Task: estimate the r²SCAN+rVV10 result for the band of the symmetric N-C stretch of CH3 bonded to N (one mode per cell) at the reacting site after the step O-Hf(C5H5)(NMe2)2* → O-HfH(C5H5)(NMe2)* + MeN=CH2 (earlier: HfCp(NMe2)3 binds at O-H and loses NMe2 as HNMe2) on hydroxylated α-cristobalite SiO₂(101) (single silanols, 4.9 OH/nm²) (1.6 nm² supercell) (remark: the product may have lower forms).
Answer: mean length of the stretching bonds 1.456 Å, Cartesian force constant between the bond's two atoms (along the bond) 19.4 eV/Å² and share of the named motion in the band 78 %